Simulation summary

Compound & System & Functional & Remark & Desorption energy of the etch product [eV] \\
\hline
InF$_{3}$ (01$\bar{1}$2) surface & reaction In(N2H4)* + 3 F* → In vacancy + InF3(N2H4)(g) at a top In atom (originally bonded to 6 F), periodic surface cell, 1.17 nm² in area & ωB97M-V//r2SCAN+rVV10 & not checked against measurements & 4.73 \\
clean Y$_{2}$O$_{3}$(111) surface of the bixbyite phase & reaction YCl3(CO)* + 3 H* (on O) → Y vacancy holding 3 H + YCl3(CO)(g) at a top Y atom (originally bonded to 5 O), periodic surface cell, 1.94 nm² in area & rev-vdW-DF2//r2SCAN+rVV10 & not checked against measurements; a state may be metastable & 6.24 \\
YF3(010) with one added YF3 unit & reaction Y(hfac)* + 2 F* → YF2(hfac)(g) at the added Y atom (originally bonded to 6 F), 1.66 nm² cell & HSE06-D3(BJ)//r2SCAN+rVV10 & not checked against measurements & 3.06 \\
ScF$_{3}$(100), fivefold site & reaction Sc(OH)* + 2 F* → Sc vacancy + ScF2(OH)(g) at a top Sc atom (originally bonded to 5 F), periodic surface cell, 1.62 nm² in area & r2SCAN+rVV10 & not checked against measurements; includes a rearrangement of the surface; the vacancy's form may be peculiar to r2SCAN+rVV10 & 5.57 \\
HfF$_{4}$(100) with an extra HfF$_{4}$ formula unit & reaction HfBr4* → HfBr4(g) at the added Hf atom (originally bonded to 6 F), periodic surface cell, 1.52 nm² in area & rev-vdW-DF2//r2SCAN+rVV10 & not checked against measurements; a state may be metastable & 1.02 \\
MnCl$_{2}$ (10$\bar{1}$4) surface & reaction Mn(SMe2)* + 2 Cl* → Mn vacancy + MnCl2(SMe2)(g) at a top Mn atom (originally bonded to 5 Cl), periodic surface cell, 1.58 nm² in area & ωB97M-V//r2SCAN+rVV10 & not checked against measurements & 3.14 \\
CuCl(110) & reaction Cu(C2H5)* → Cu vacancy + Cu(C2H5)(g) at a top Cu atom (originally bonded to 3 Cl), 1.60 nm² cell & RPBE//r2SCAN+rVV10 & not checked against measurements; the whole slab distorted, so it may not be the real surface & 1.09 \\
fluorinated rutile SnO$_{2}$(110) (9.3 F/nm²) & reaction Sn(OiPr)2* + 2 F* → Sn vacancy + SnF2(OiPr)2(g) at a top Sn atom (originally bonded to 5 O and 1 F), periodic surface cell, 1.29 nm² in area & r2SCAN+rVV10 & not checked against measurements; a state may be metastable; sensitive to the slab's thickness & 3.90 \\
LaF$_{3}$ (0001) surface & reaction La(SCH3)2* + F* → La vacancy + LaF(SCH3)2(g) at a top La atom (originally bonded to 9 F), periodic surface cell, 1.33 nm² in area & HSE06-D3(BJ)//r2SCAN+rVV10 & not checked against measurements & 6.72 \\
SnF$_{4}$ (001) surface & reaction Sn(C2H5)3* + F* → Sn vacancy + SnF(C2H5)3(g) at a top Sn atom (originally bonded to 6 F), periodic surface cell, 1.65 nm² in area & RPBE//r2SCAN+rVV10 & not checked against measurements; a state may be metastable & 0.87 \\
HfF$_{4}$ ($\bar{1}$11) surface & reaction HfCl* + 3 F* → Hf vacancy + HfF3Cl(g) at a top Hf atom (originally bonded to 6 F), periodic surface cell, 1.78 nm² in area & r2SCAN+rVV10 & not checked against measurements & 2.92 \\
α-AlF3(01-12) at its fivefold site & reaction Al(acnac)2* + F* → Al vacancy + AlF(acnac)2(g) (acnac = 4-iminopent-2-en-2-olate) at a top Al atom (originally bonded to 5 F), 1.92 nm² cell & r2SCAN+rVV10 & not checked against measurements; a state may be metastable & 5.42 \\
bare β-Ga2O3(010) & reaction GaCl3(N2H4)* + 3 H* (on O) → Ga vacancy holding 3 H + GaCl3(N2H4)(g) at a top Ga atom (originally bonded to 3 O), 1.37 nm² cell & ωB97M-V//r2SCAN+rVV10 & not checked against measurements; a state may be metastable; the surface is metastable, as it has a lower form & 3.79 \\
CuCl$_{2}$ (001) surface & reaction Cu(PEt3)* + 2 Cl* → Cu vacancy + CuCl2(PEt3)(g) at a top Cu atom (originally bonded to 4 Cl), periodic surface cell, 1.67 nm² in area & rev-vdW-DF2//r2SCAN+rVV10 & not checked against measurements; a lower magnetic state may exist; a state may be metastable; its electronic state is in doubt & 2.48 \\
CaF$_{2}$ (111) surface & reaction Ca(C2H5)* + F* → Ca vacancy + CaF(C2H5)(g) at a top Ca atom (originally bonded to 7 F), periodic surface cell, 1.52 nm² in area & HSE06-D3(BJ)//r2SCAN+rVV10 & not checked against measurements & 6.09 \\
β-ZrF$_{4}$(100) decorated with a single ZrF$_{4}$ unit & reaction ZrI* + 3 F* → ZrF3I(g) at the added Zr atom (originally bonded to 6 F), periodic surface cell, 1.54 nm² in area & RPBE//r2SCAN+rVV10 & not checked against measurements & -0.31 \\
CoCl$_{2}$(10$\bar{1}$4) with an extra CoCl$_{2}$ formula unit & reaction Co(PEt3)2* + 2 Cl* → CoCl2(PEt3)2(g) at the added Co atom (originally bonded to 4 Cl), periodic surface cell, 1.49 nm² in area & HSE06-D3(BJ)//r2SCAN+rVV10 & not checked against measurements; another spin state is close in energy & 2.03 \\
bixbyite-structure In$_{2}$O$_{3}$(111) fluorinated to 3.4 F per nm² & reaction In(tfac)3* → In vacancy + In(tfac)3(g) (tfac = trifluoroacetylacetonate) at a top In atom (originally bonded to 3 O and 3 F), periodic surface cell, 1.78 nm² in area & HSE06-D3(BJ)//r2SCAN+rVV10 & not checked against measurements; a state may be metastable & 2.87 \\